YBiO₂Cl₂ (P4/nmm) | r2SCAN+D4 | static dielectric constant: 36.3